Calculated properties

* hafnium(IV) oxide in #29, La_Hf-La_Hf associate, charge -1, spin 1/2, about C1 symmetry, nucleus: O with 3 Hf at 2.13 to 2.23 Å and 1 O at 2.25 Å, with the most spin: HSE (remark: this charge is never the stable one; the defect's images may have set the spin's place; the electron may be partly the host's own) ¹⁷O HFC principal value Aii (lowest in magnitude) 24.3 MHz, ¹⁷O A-tensor eigenvalue of intermediate magnitude 25.6 MHz, ¹⁷O principal hyperfine coupling constant (largest in magnitude) -231 MHz, core contribution to the ¹⁷O Fermi contact term 73.5 MHz